Calculated properties

a-SiO₂ (normal density, bond-switching model), reaction Si-O + HBr → Si-Br + H-O of one molecule with one Si-O bond, for one 1.63 Å Si–O bond selected for low product energy, attacked Si coordinated by 4 O, leaving O by 2 Si, Si–O–Si angle 133° by transition-state theory on r2SCAN+rVV10 (remark: not checked against measurements; the glass is a bond-switching model; rough, as the saddle's unstable mode wasn't resolved; no tunnelling or back reaction) -> log10 of the frequency factor in s⁻¹ at 25 °C, zero-point term included 11.2, log10(k/s⁻¹) at 400 °C, with the molecule already next to the bond 3.2, log10 of the reaction rate per bond in s⁻¹ at 400 °C, in equilibrium with the gas at 1 bar -0.3, log10 of the frequency factor in s⁻¹ at 400 °C, zero-point term included 11.4, log10(k/s⁻¹) at 900 °C, with the molecule already next to the bond 6.7, log10 of the reaction rate per bond in s⁻¹ at 900 °C, in equilibrium with the gas at 1 bar 2.1
amorphous-phase GeSe₂, reaction Ge-Se + NH3 → Ge-NH2 + H-Se of one molecule with one Ge-Se bond, for one representative 2.38 Å Ge–Se bond, attacked Ge coordinated by 4 Se, leaving Se by 2 Ge, Ge–Se–Ge angle 80° by transition-state theory on r2SCAN+rVV10 (remark: not checked against measurements; a learned potential made the glass; a higher saddle may lie on the way; no tunnelling or back reaction) -> log10 of the frequency factor in s⁻¹ at 900 °C, zero-point term included 11.4
amorphous Si₄₂C₁₀O₆₄ cell representing H-free SiOC with 9 at.% C, reaction Si-O + CH3OH → Si-OCH3 + H-O of one molecule with one Si-O bond, one site selected for low final-state energy, d(Si–O) = 1.68 Å, ∠Si–O–Si = 125°, attacked Si with 3 O and 1 C neighbors, leaving O with 2 Si by transition-state theory on r2SCAN+rVV10 (remark: not checked against measurements; the glass is a bond-switching model; no tunnelling or back reaction) -> log10 of the frequency factor in s⁻¹ at 25 °C, zero-point term included 13.3, log10(k/s⁻¹) at 400 °C, with the molecule already next to the bond 10.8, log10 of the reaction rate per bond in s⁻¹ at 400 °C, in equilibrium with the gas at 1 bar 6.5, log10 of the frequency factor in s⁻¹ at 400 °C, zero-point term included 12.7, log10(k/s⁻¹) at 900 °C, with the molecule already next to the bond 11.4, log10 of the reaction rate per bond in s⁻¹ at 900 °C, in equilibrium with the gas at 1 bar 5.6
amorphous-phase Si₄O₅N₂, reaction Si-N + HBr → Si-Br + H-N of one molecule with one Si-N bond, one representative 1.73 Å bond, attacked Si coordinated by 2 O and 2 N, leaving N by 3 Si at 123° and 125° to that bond by transition-state theory on r2SCAN+rVV10 (remark: not checked against measurements; a learned potential made the glass; rough, as the saddle's unstable mode wasn't resolved; the attacked bond doesn't fully break; no tunnelling or back reaction) -> log10 of the frequency factor in s⁻¹ at 900 °C, zero-point term included 12.3
amorphous-phase GeO₂, reaction Ge-O + HBr → Ge-Br + H-O of one molecule with one Ge-O bond, for one representative 1.76 Å Ge–O bond, attacked Ge coordinated by 4 O, leaving O by 2 Ge, Ge–O–Ge angle 116° by transition-state theory on r2SCAN+rVV10 (remark: not checked against measurements; a learned potential made the glass; the highest of 2 saddles; rough, as the saddle's unstable mode wasn't resolved; the attacked bond doesn't fully break; no tunnelling or back reaction) -> log10 of the frequency factor in s⁻¹ at 25 °C, zero-point term included 10.8, log10(k/s⁻¹) at 400 °C, with the molecule already next to the bond 7.2, log10 of the reaction rate per bond in s⁻¹ at 400 °C, in equilibrium with the gas at 1 bar 0.1, log10 of the frequency factor in s⁻¹ at 400 °C, zero-point term included 11.4, log10(k/s⁻¹) at 900 °C, with the molecule already next to the bond 9.2, log10 of the reaction rate per bond in s⁻¹ at 900 °C, in equilibrium with the gas at 1 bar 2.2
amorphous-phase GeSe, reaction Ge-Se + NH3 → Ge-NH2 + H-Se of one molecule with one Ge-Se bond, attack on the Ge of an GeSe2 unit at one 2.5 Å bond chosen for a low saddle point, leaving Se shared by 2 Ge with a bridging angle of 93° by transition-state theory on r2SCAN+rVV10 (remark: not checked against measurements; a learned potential made the glass; the attacked bond doesn't fully break; no tunnelling or back reaction) -> log10 of the frequency factor in s⁻¹ at 25 °C, zero-point term included 15.8, log10(k/s⁻¹) at 400 °C, with the molecule already next to the bond 0.8, log10 of the reaction rate per bond in s⁻¹ at 400 °C, in equilibrium with the gas at 1 bar -3.6, log10 of the frequency factor in s⁻¹ at 400 °C, zero-point term included 14.3, log10(k/s⁻¹) at 900 °C, with the molecule already next to the bond 6.1, log10 of the reaction rate per bond in s⁻¹ at 900 °C, in equilibrium with the gas at 1 bar 0.5
a-C:H with 36 at.% H (modeled as C₉₆H₅₄), reaction C=C + NH3 → C(NH2)-CH of one molecule with one C=C bond, at one 1.34 Å bond picked as typical, with the attacked C bonded to 1 H and 2 C, and the double bond's other C to 3 C at angles of 117° and 126° to the bond by transition-state theory on r2SCAN+rVV10 (remark: not checked against measurements; the glass is a bond-switching model; no tunnelling or back reaction) -> log10 of the frequency factor in s⁻¹ at 900 °C, zero-point term included 12.7
borophosphosilicate glass with a 3:2:14 molar ratio of boron to phosphorus to silicon (model composition Si₂₈B₆P₄O₇₅), reaction B-O + H2S → B-SH + H-O of one molecule with one B-O bond, single representative site, bond length 1.38 Å, bond angle 142° at the leaving O, nearest neighbors 3 O for the attacked B and 1 B and 1 P for the leaving O by transition-state theory on r2SCAN+rVV10 (remark: not checked against measurements; the glass is a bond-switching model; no tunnelling or back reaction) -> log10 of the frequency factor in s⁻¹ at 25 °C, zero-point term included 13.1, log10(k/s⁻¹) at 400 °C, with the molecule already next to the bond -2.1, log10 of the reaction rate per bond in s⁻¹ at 400 °C, in equilibrium with the gas at 1 bar -8.9, log10 of the frequency factor in s⁻¹ at 400 °C, zero-point term included 12.4, log10(k/s⁻¹) at 900 °C, with the molecule already next to the bond 3.9, log10 of the reaction rate per bond in s⁻¹ at 900 °C, in equilibrium with the gas at 1 bar -3.0
amorphous-phase HfSiO₄, reaction Hf-O + HBr → Hf-Br + H-O of one molecule with one Hf-O bond, for one reaction site picked to give a low-energy transition state, where O joining 1 Si and 1 Hf at 109° is displaced from Hf bonded to 5 O, breaking a 1.99 Å bond by transition-state theory on r2SCAN+rVV10 (remark: not checked against measurements; a learned potential made the glass; the attacked bond doesn't fully break; no tunnelling or back reaction) -> log10 of the frequency factor in s⁻¹ at 25 °C, zero-point term included 13.3, log10 of the frequency factor in s⁻¹ at 400 °C, zero-point term included 12.8, log10 of the frequency factor in s⁻¹ at 900 °C, zero-point term included 12.6
Si-rich hydrogenated amorphous silicon nitride (a-SiN:H, 13 at.% H, Si₅₂N₅₆H₁₆ supercell), reaction Si-Si + NH3 → Si-NH2 + H-Si of one molecule with one Si-Si bond, one typical scissile bond of 2.36 Å, first coordination shell of the attacked Si: 1 H, 2 N, 1 Si, of the leaving Si: 3 N, 1 Si at 104°, 107° and 116° from the bond by transition-state theory on r2SCAN+rVV10 (remark: not checked against measurements; the glass is a bond-switching model; no tunnelling or back reaction) -> log10 of the frequency factor in s⁻¹ at 25 °C, zero-point term included 15.4, log10(k/s⁻¹) at 400 °C, with the molecule already next to the bond 4.2, log10 of the reaction rate per bond in s⁻¹ at 400 °C, in equilibrium with the gas at 1 bar -12.2, log10 of the frequency factor in s⁻¹ at 400 °C, zero-point term included 14.0, log10(k/s⁻¹) at 900 °C, with the molecule already next to the bond 8.0, log10 of the reaction rate per bond in s⁻¹ at 900 °C, in equilibrium with the gas at 1 bar -4.9
hydrogenated a-Si containing 10 atomic percent hydrogen (represented by H₁₂Si₁₀₈), reaction Si-H + H2S → Si-SH + H2 of one molecule with one Si-H bond, scissile Si–H bond of 1.5 Å, picked for low TS energy, attacked Si bound to 1 H and 3 Si, leaving H bound to 1 Si by transition-state theory on r2SCAN+rVV10 (remark: not checked against measurements; a learned potential made the glass; other bonds change too; the highest of 3 saddles; includes the molecule's move from another atom, where it may react more easily; a higher saddle may lie on the way; the gap nearly closes, so one determinant may be unreliable; no tunnelling or back reaction) -> log10 of the frequency factor in s⁻¹ at 25 °C, zero-point term included 15.0, log10(k/s⁻¹) at 400 °C, with the molecule already next to the bond 6.2, log10 of the frequency factor in s⁻¹ at 400 °C, zero-point term included 14.7, log10(k/s⁻¹) at 900 °C, with the molecule already next to the bond 9.9, log10 of the frequency factor in s⁻¹ at 900 °C, zero-point term included 14.7